First-principles data

Ca/Hf co-doped BaTiO3 perovskite (2 Ca replacing Ba and 2 Hf replacing Ti per 8 f.u.), single SQS, zero stress, space group Cm, pseudocubic a ≤ b ≤ c / LDA (remark: not checked against measurements; includes local shifts around the defects) / site-averaged Ti polar displacement δ_a 0.021 Å / mean Ti polar displacement along the b axis 0.021 Å / average Ti polar off-centering along c 0.200 Å
rutile TiO2 with 1 Sc_Ti and 1 Li_i per 16-f.u. cell, most stable of the configurations tested, unstressed P1 structure, axes as in ideal rutile with a ≤ b / PBEsol (remark: not checked against measurements; the rutile cell can't hold a distortion that may lower it; undoped rutile TiO2 comes out much too soft; includes local shifts around the defects) / site-averaged Ti polar displacement δ_a 0.006 Å / mean Ti polar displacement along the b axis 0.019 Å / average Ti polar off-centering along c 0.019 Å
perovskite BaTiO3 with 1 Nd for Ba and 1 Al for Ti in 8 formula units, one quasi-random cell, stress-free, space group R3m, pseudocubic axes a ≤ b ≤ c / r2SCAN+rVV10 (remark: not checked against measurements; includes local shifts around the defects) / site-averaged Ti polar displacement δ_a 0.065 Å / mean Ti polar displacement along the b axis 0.065 Å / average Ti polar off-centering along c 0.065 Å
Ruddlesden-Popper Sr4Ti3O10 with 2 Sr replaced by Ba per 2 formula units, most stable ordering found, fully relaxed to zero stress, space group I4mm, a ≤ b in the undistorted Ruddlesden-Popper cell / LDA (remark: not checked against measurements; functionals disagree on whether it's polar; includes local shifts around the defects) / site-averaged Ti polar displacement δ_a 0.000 Å / mean Ti polar displacement along the b axis 0.000 Å / average Ti polar off-centering along c 0.004 Å